interstitial hydrogen in low-density amorphous InGaZnO4 (5.24 g/cm³), charge +1, as a hydroxyl whose O is bonded to Ga at 1.88 Å, In at 2.15 Å, with the next O 2.47 Å from H by r2SCAN (remark: a learned potential made the glass; this method's wavenumbers just missed their lab check) => ν_O-H (harmonic) 3753 cm^-1, interatomic distance of the O–H bond 0.966 Å, H Bader charge 0.61 e